First-principles data

| Compound | System | Theory | Remark | Cell length a [angstrom] | Lattice constant c [angstrom] |
|---|---|---|---|---|---|
| wurtzite-type Al₀.₇₅Sc₀.₂₅N doped with hafnium on 2.08% of the cation sites and carbon on 2.08% of the anion sites | zero pressure, one Al₃₅Sc₁₂HfCN₄₇ SQS | r²SCAN+rVV10 | not checked against measurements | 3.237 | 4.991 |